r2SCAN on r2SCAN+rVV10 geometries gives a surface Hf atom (bonded to 6 O, and to O of the adsorbate; 1.6 Å below the adsorbate-free surface's top heavy atom) beside reacted W(CO)6 (turned into C6H2NO6W (with NH2 from the slab, on Hf)) on monoclinic HfO2(001) after amination, with bridge-bonded NH2 at 3.8 nm⁻² and bridge-bonded OH at 3.8 nm⁻² (coverage 0.95 × 10¹⁴ cm⁻²) (remark: the surface is metastable, as it has a lower form; other products may be lower) a Hf Bader charge (ground state) of 2.65 e and a final-state partial charge on Hf from Bader analysis, including the charge of the core hole of 2.79 e.